First-principles data

compound	symmetry	system	method	remark	result	expt.
Ca4MgSi2N6	Fddd	V on Mg's site	r²SCAN with HSE06 band edges	-	unpaired electron number in the q = +2 state 1; unpaired electron number in the q = +1 state 2; unpaired electron number in the q = 0 state 3; unpaired electron number in the q = -1 state 4	-
stibiocolumbite (NbSbO4)	-	Ni replacing Nb	r²SCAN with HSE06 band edges	further charges may be stable	PL band width W(300 K) for electron capture by the -2 state 0.47 eV	-
hexagonal La2O3	-	complex formed by a La vacancy defect and N replacing O	HSE	the host may rearrange around N_O–v_La(0); the host may rearrange around N_O(+3); N_O(+3) may not be converged	binding energy E_b for (N(O)–Vac(La))^{×} from N(O)^{•••} + Vac(La)′′′ (positive means attraction) 2.72 eV	-
tetragonal V8N (100) surface	P42/mnm	terminated by V over V and 2 V	r²SCAN	-	work function 4.75 eV	-
2H-WSe2	P63/mmc	complex formed by a Se vacancy defect and O replacing Se	r²SCAN	-	binding energy E_b for (O(Se)–Vac(Se))^{×} from O(Se)^{×} + Vac(Se)^{×} (positive means attraction) 0.23 eV; binding energy E_b for (O(Se)–Vac(Se))′ from O(Se)^{×} + Vac(Se)′ (positive means attraction) 0.25 eV	-
tetragonal Mg2SnSiAs4 (110) surface	I-4	terminated by MgSiAs2 over As, from the bulk band edges	HSE	-	electron affinity χ 3.76 eV	-
triclinic Ru3Al2Si3	P-1	vanadium replacing Ru, 2i site at (0.04, 0.29, 0.42), under the growth conditions most favorable for the defect	r²SCAN with HSE06 band edges	further charges may be stable	defect formation energy at mid-gap 0.57 eV	-
Nb2Ru3Ge2	R3m	(10-14) surface, ending in half a plane of Ru over NbGe, from the bulk band edges	r²SCAN	-	electron affinity χ 3.92 eV	-
trigonal BaCaAg2As2 (0001) surface	P-3m1	terminated by half a plane of Ba over As	r²SCAN+rVV10	The ionisation energy lies outside the usual range, so it may be wrong	surface energy γ 0.98 J/m^2	-
Sr3Al2As4	C2/c	(101) surface, ending in Al over As, from the bulk band edges	r²SCAN+rVV10	-	electron affinity χ 2.34 eV	-
orthorhombic ZnGeN2	-	Cr replacing Zn, μ_i fixed by the host's decomposition phases	r²SCAN with HSE06 band edges	-	defect formation energy at mid-gap 1.32 eV	-
monoclinic AgInGa4Te8 (001) surface	C2	terminated by Te over AgGa, from the bulk band edges	r²SCAN+rVV10	-	valence band maximum below the vacuum level 5.61 eV	-
tetragonal Zr3GeO8	I-42m	antisite Zr on the Ge sublattice	DD-RSH-CAM	-	transition level (2+/0) above E_v 1.44 eV; transition level (2+/0) below E_c 5.30 eV	-
GdAlxGa1−xO3 (x = 0.625)	Pnma	random-alloy phase	HSE	-	computed energy band gap 6.93 eV	-
hexagonal ScTe	P63/mmc	Sc diffusing interstitially, path: the easiest that leads in all three directions	r²SCAN on a learned potential's paths	-	3D migration barrier 2.28 eV	-
monoclinic HfO2	P21/c	C on O's site next to Ta on Hf's site	r²SCAN	-	metastable double donor level (2+/+) above E_v 2.00 eV; metastable donor level (+/0) above E_v 1.69 eV; metastable acceptor level (0/-) above E_v 1.92 eV	-
monoclinic Li2Cu2TeO6 (001) surface	C2/m	terminated by half a plane of Li over 2 O, pattern: 2 of 2 that end so	r²SCAN	-	computed E_gap at the surface 1.61 eV	-
zinc blende ZnS	-	Cl replacing S	HSE	-	total magnetic moment in charge state +1 0 Bohr magnetons	-
monoclinic Ba2Si3O8	P21	-	r²SCAN	-	E_above_hull 0.0 meV per atom; E_coh 6.34 eV/atom; crystal density 3.96 g cm⁻³	Ba2Si3O8 (P21/c): density 3.93 g/cm³
monoclinic C4H14CdCl4N2 (010) surface	P21/c	terminated by Cl over H, from the bulk band edges	HSE	-	valence band maximum below the vacuum level 7.67 eV	-
LaV2O6(IO3)	Pbcm	N on O's site, site 4d at 0.46 0.78 0.25	r²SCAN with HSE06 band edges	further charges may be stable	triple donor level (3+/2+) above E_v 1.03 eV; triple donor level (3+/2+) below E_c 2.92 eV; double donor level (2+/+) above E_v 1.29 eV; double donor level (2+/+) below E_c 2.66 eV; transition level (+/-) above E_v 1.75 eV; transition level (+/-) below E_c 2.20 eV	-
SrLaCuSe3	Cmcm	(010) surface, ending in half a plane of Sr over 2 Se, from the bulk band edges	r²SCAN+rVV10	-	electron affinity χ 1.96 eV	-
trigonal K2GeF6	-	Ga replacing Ge, growth conditions most conducive to defect formation	r²SCAN with HSE06 band edges	further charges may be stable	defect formation energy at mid-gap -0.58 eV	-
β-Si3N4	-	complex formed by C replacing N and Al replacing Si	HSE	shallow levels aren't counted	q_max (most positive stable charge) 1 e; lowest stable charge state -2 e	-